bare Ta(110) versus amorphous Si3N4 with surface densities of 4.3 nm⁻² NH2 and 4.3 nm⁻² NH, initial uptake of MoF6 with no inhibitor, P_prec = 10 Pa | transition-state theory on r2SCAN+rVV10 (no better than guessing on published processes) (remark: this method missed its lab check on sticking probabilities; first steps on ideal surfaces, not a film's selectivity; one patch of a glass that a learned potential made; the slab has a lower form; this approach missed its lab check on selectivity; uptake on Ta(110) may be too high) | orders of magnitude by which uptake on Ta(110) is faster than on Si3N4 at 250 °C: 0.2 | orders of magnitude by which uptake on Ta(110) is faster than on Si3N4 at 400 °C: 1.0 | orders of magnitude by which uptake on Ta(110) is faster than on Si3N4 at 550 °C: 1.7